Within HSE06, ZnIn6GeN8 (Pm) is found to have a computed widest gap near the Fermi level of 0.844 eV and a computed gap between filled and empty levels of 0.844 eV.
Within rVV10, Cu-site B in orthorhombic copper(II) metasilicate (#51) (site fraction 1/8) (remark: not the ground state) is found to have a net spin moment of the cell of 6 μB and a largest spin moment on one atom of 0.647 μB.
Within HSEsol, antimony-site manganese (MnSb) in Sc3Sb2Te (C2/m, no. 12) (1/10 substitution) is found to have a density of states within about 0.4 eV of the Fermi level of 0.210 states/eV per atom.
Nickel-site gold (AuNi) (site 1 of 2) in Ni2Zr2P3 (P-1, no. 2) (1/8 substitution) was studied in PBEsol, where its density of states within about 0.4 eV of the Fermi level equals 0.423 states/eV per atom.
Within PBEsol, tin-site antimony (SbSn) (4-fold site) in Sn3GaAg4Sr2 (C222, no. 21) (1/9 substitution) (remark: doubtful: the k-mesh, or the interpolation on it, may be too coarse) is found to have a lattice constant a of 6.403 Å, a lattice constant b of 6.413 Å and a lattice constant c of 11.62 Å.
Within PET-OMAD-S (machine-learned potential), Pt2Mo2TiTa3 (I4mm, no. 107) is found to have a volume of 16 Å³/atom.
Within PBEsol, SnSr2BaO (P4/mmm, no. 123) is found to have a volume of 28 Å³/atom.
Al4GaP4As (Cm, no. 8) was studied in r²SCAN, where its hole mass (harmonic mean over directions) equals 0.356 m_e.
Ni5Fe2 (100) (C2/m, no. 12) (15.0 Å thick layer) was studied in r²SCAN, where its work function equals 4.7 eV.
Chromium-site copper (CuCr) in A15 trichromium silicide (1/24 substitution) was studied in TM, where its density of states within about 0.4 eV of the Fermi level equals 0.728 states/eV per atom.
Palladium-site platinum (PtPd) in PdYCa2Sr (P2/m, no. 10) (1/6 substitution) was studied in r²SCAN, where its lattice constant a equals 5.479 Å, its lattice constant b equals 5.777 Å, its lattice constant c equals 5.788 Å, its mean distance from the doped site to its 6 nearest neighbours equals 2.821 Å and its change in volume per atom equals -0.161 %.
Within PBEsol, a neutral N interstitial in Mg3Pt12Ag (P4/mmm) (32-atom cell) is found to have a density of states within about 0.4 eV of the Fermi level of 0.712 states/eV per atom.
SnCdPbS3 (11-20) (P3m1, no. 156) (4.0 Å thick layer) was studied in HSE06, where its ionization energy equals 5.5 eV.
GaInSc3N5 (010) (Imm2, no. 44) (4.5 Å thick layer) was studied in HISS, where its ionization energy equals 4.9 eV.
Within HSE06, Ga6NiLa2 (Fm-3m, no. 225) (remark: doubtful: it includes the strain energy of another functional's geometry) is found to have an energy of formation of -0.7 eV/atom.
Within r2SCANh, cadmium-site bismuth (BiCd) (site 1 of 2) in ZnCdS2 (Cm, no. 8) (1/8 substitution) is found to have a computed widest gap near the Fermi level of 1.298 eV, a computed gap between filled and empty levels of 0.950 eV, a net spin moment of the cell of 1 μB and a largest spin moment on one atom of 0.290 μB.
Within PET-OMat-S (machine-learned potential), NiNb2Ge2 (100) (C2/m, no. 12) (17.1 Å thick layer) is found to have a surface energy of 1.6 J/m2.
Within LDA, ZnNiY2O6 (11-20) (R-3, no. 148) (8.1 Å thick layer) (remark: doubtful: it includes the strain energy of another functional's geometry) is found to have a surface energy of 1.5 J/m2.
Sr5Si4 (010) (C2/m, no. 12) (7.2 Å thick layer) was studied in r²SCAN, where its density of states within about 0.2 eV of the Fermi level equals 0.567 states/eV per atom.
Cu4C4N4SeS3 (Cm) was studied in HSE06, where its energy of formation equals 0.1 eV/atom.
Within PBEsol+DMFT, BaCu3O4 (Cmmm) is found to have a largest lasting moment of a d shell in the paramagnet of 0.462 μB and a largest instantaneous moment of a d shell of 0.909 μB.
Zn3Au2Nb (101) (P4/mmm, no. 123) (5.5 Å thick layer) was studied in SOGGA, where its work function equals 4.5 eV.
The (001) surface of SnS (P212121) (19.4 Å film) was studied in PBEsol, where its mean distance to the nearest neighbour equals 2.612 Å, its distance between the film's outermost nuclei equals 16.91 Å and its shortest distance between two atoms equals 2.553 Å.
Within HLE16, a neutral B vacancy (next to 4 P) in Al3B3P4As2 (P3m1) (48-atom cell) (remark: doubtful: the moment doesn't fit the electron count, so bands are partly filled on this k-mesh) is found to have a net spin moment of the cell of 1.447 μB and a largest spin moment on one atom of 0.217 μB.
The (010) surface of K2Li2HfSe4 (C2/m) (8.0 Å film) was studied in HSE06, where its computed smallest direct gap equals 2.530 eV.
Within HSE06, Ni2PdCo (R3m, no. 160) is found to have a computed band gap of 0.0 eV.
Within r²SCAN, a neutral indium antisite on the arsenic site (InAs) (site 1 of 4) in GaIn7As8 (Cmm2, no. 35) (32-atom simulation cell) is found to have a mean outward shift of the defect site's first shell of neighbours of 0.094 Å and a largest shift of a host atom of 0.114 Å.
Within AM05, the (100) surface of Pt2NiZn (I4/mmm) (9.7 Å film) is found to have a work function of 4.8 eV.
A (100) film of CaPtAl (about 7 Å thick, with Si for the outermost Al) was studied in r²SCAN, where its work function equals 4.1 eV.
A sheet of HfSnSe4 (P21/m) (2 layers) was studied in HSE06+D3, where its electron affinity equals 5.0 eV.
Antimony-site cadmium (CdSb) in Al3Ti10Sb3 (P-62m, no. 189) (1/6 substitution) was studied in r²SCAN, where its substitution energy equals 2.1 eV.
Within PET-MAD-S 1.6 (machine-learned potential), titanium-site ruthenium (RuTi) in C11b PdTi2 (1/18 substitution) is found to have a substitution energy of 0.0 eV.